{"compound": "Co2GaB", "space_group": "P-6m2", "method": "r²SCAN", "largest site-resolved magnetic moment [μB]": 0.94, "spontaneous magnetization [T]": 0.00, "magnitude of the spin polarization at the Fermi level [%]": 0.00, "min(E_non-FM) − E_FM [meV per magnetic atom]": -17.3}
{"compound": "Cu3Co4O7", "space_group": "R3m", "method": "r²SCAN", "largest site-resolved magnetic moment [μB]": 2.14, "spontaneous magnetization [T]": 0.00, "min(E_non-FM) − E_FM [meV per magnetic atom]": -165}
{"compound": "FeNb15O11", "space_group": "P4/mmm", "method": "r²SCAN", "largest site-resolved magnetic moment [μB]": 2.19, "min(E_non-FM) − E_FM [meV per magnetic atom]": -29}
{"compound": "Cu2VO5", "space_group": "P-3m1", "method": "r²SCAN", "remark": "the magnetic order is undecided", "largest site-resolved magnetic moment [μB]": 0.87, "spontaneous magnetization [T]": 0.13, "magnitude of the spin polarization at the Fermi level [%]": 68, "min(E_non-FM) − E_FM [meV per magnetic atom]": -94}
{"compound": "Eu2Y2Se5", "space_group": "I4/mmm", "method": "r²SCAN", "remark": "the magnetic order is undecided", "largest site-resolved magnetic moment [μB]": 6.81, "spontaneous magnetization [T]": 0.64, "magnitude of the spin polarization at the Fermi level [%]": 90, "min(E_non-FM) − E_FM [meV per magnetic atom]": 0.0}
{"compound": "Li4Co2(PO4)F5", "space_group": "Cmc2_1", "method": "r2SCAN+U", "largest site-resolved magnetic moment [μB]": 2.63, "spontaneous magnetization [T]": 0.00, "min(E_non-FM) − E_FM [meV per magnetic atom]": -8}
{"compound": "BiCr2O5", "space_group": "P2_1/c", "method": "r²SCAN", "largest site-resolved magnetic moment [μB]": 2.31, "spontaneous magnetization [T]": 0.00, "min(E_non-FM) − E_FM [meV per magnetic atom]": -10}
{"compound": "ordered Hf0.5Ti0.5Mn", "space_group": "Fm-3m", "method": "r²SCAN", "largest site-resolved magnetic moment [μB]": 3.03, "spontaneous magnetization [T]": 0.64, "magnitude of the spin polarization at the Fermi level [%]": 58}
{"compound": "Fe2IrBe", "space_group": "P4/nmm", "method": "r²SCAN", "largest site-resolved magnetic moment [μB]": 2.81, "spontaneous magnetization [T]": 1.42, "magnitude of the spin polarization at the Fermi level [%]": 34, "min(E_non-FM) − E_FM [meV per magnetic atom]": 20}
{"compound": "ZrMn3Rh4Ga2", "space_group": "R-3m", "method": "r²SCAN", "largest site-resolved magnetic moment [μB]": 3.94, "spontaneous magnetization [T]": 0.43, "magnitude of the spin polarization at the Fermi level [%]": 48, "min(E_non-FM) − E_FM [meV per magnetic atom]": -61}
{"compound": "Y3Ni6N", "space_group": "Cm", "method": "r²SCAN", "remark": "the magnetic order is undecided", "largest site-resolved magnetic moment [μB]": 0.49, "spontaneous magnetization [T]": 0.12, "magnitude of the spin polarization at the Fermi level [%]": 35, "min(E_non-FM) − E_FM [meV per magnetic atom]": 0.0}
{"compound": "YbVO2", "space_group": "Fd-3m", "method": "r²SCAN", "largest site-resolved magnetic moment [μB]": 2.08, "spontaneous magnetization [T]": 0.00, "min(E_non-FM) − E_FM [meV per magnetic atom]": -127.2}